Calculated properties

| formula | symmetry | system | theory | result |
|---|---|---|---|---|
| orthorhombic SiP2 | Pnma, no. 62 | - | r2SCAN+rVV10 | effective hole mass for density of states calculations 2.0 m_0; effective valence band density of states (300 K) 7.1e+19 cm^-3; ΔE(VB1–VB2) 0.00 eV |
| Sc3Ta2NbC6 | C2/m, no. 12 | - | r2SCAN | ⟨V_Bader⟩(Sc) 8.9 Å3; ⟨V_Bader⟩(Ta) 10.9 Å3; ⟨V_Bader⟩(Nb) 10.8 Å3; ⟨V_Bader⟩(C) 13.5 Å3 |
| Hf3PdAl3 | Cmcm, no. 63 | - | r2SCAN | n(Hf 5d) per atom summed over filled states 3.1; Hf 5d-band center vs. E_F (occupied states) -1.85 eV; n(Pd 4d) per atom summed over filled states 9.2; Pd 4d-band center vs. E_F (occupied states) -4.28 eV; n(Al 3p) per atom summed over filled states 2.3; Al 3p-band center vs. E_F (occupied states) -3.10 eV |
| Na3La9O3(BO3)8 | P-62m, no. 189 | - | r2SCAN | electron effective mass m* 1.70 m_0 |
| Ba4Ni | Pm-3m, no. 221 | - | r2SCAN | compression modulus 13 GPa |
| NbNi9Cu2 | P4/mmm, no. 123 | - | r2SCAN | average Nb Bader charge 1.29 e; average Ni Bader charge -0.15 e; average Cu Bader charge 0.04 e |
| MnNiZn2 | Fm-3m, no. 225 | - | r2SCAN | average Mn Bader charge 0.53 e; average Ni Bader charge -0.41 e; average Zn Bader charge -0.06 e |
| NbVCo | Amm2, no. 38 | - | r2SCAN | max. atomic-sphere spin moment m_s 1.48 μ_B; energy difference E_non-AM − E_AM between the most stable non-altermagnetic and altermagnetic orders -44 meV per magnetic atom |
| Co5Ru | Cm, no. 8 | 99Ru Mössbauer effect | r2SCAN | δ_IS (Ru, rel. to Ru metal) 0.06 mm/s; quadrupolar coupling constant at the Ru nucleus 0.37 mm/s; principal EFG component V_zz at the Ru site 4.77 ×10²¹ V/m²; electric field gradient asymmetry η at the ruthenium nucleus 0.34 |
| TiPdPtGa | F-43m | - | r2SCAN | colour parameter L* 74; CIE a* 0.00; color parameter b* 11; chroma C* 11 |
| Li3Mg2SbO6 | C2/m, no. 12 | - | r2SCAN | n(Sb 5s) per atom summed over filled states 0.7; normalized first moment of the occupied Sb 5s projected density of states about the VBM -7.02 eV; n(Sb 5p) per atom summed over filled states 1.1; normalized first moment of the occupied Sb 5p projected density of states about the VBM -3.98 eV; n(O 2p) per atom summed over filled states 5.3; normalized first moment of the occupied O 2p projected density of states about the VBM -1.69 eV |
| ScV6Sn6 | P6/mmm | - | r2SCAN | principal EFG component V_zz at the Sc site -1.20 ×10²¹ V/m²; electric field gradient asymmetry η at the scandium nucleus 0.00; Sc quadrupolar coupling magnitude 6.41 MHz; highest Sc NQR frequency 1.37 MHz; principal EFG component V_zz at the V site -6.47 ×10²¹ V/m²; electric field gradient asymmetry η at the vanadium nucleus 0.89 |